Hf3Si3N8 [Pm] | PET-MAD-S 1.6 (machine-learned potential) | energy of formation: -1.4 eV per atom
NbP [P6_3/mmc, #194], initially NiAs-type | PBEsol | energy of formation: -1.1 eV per atom
K2ThF6 [P-62m] | LAK | energy of formation: -4.0 eV per atom
RuNiGa2 [P4/mmm, #123] | PBEsol (remark: doubtful: it includes the strain energy of another functional's geometry) | energy of formation: -0.4 eV per atom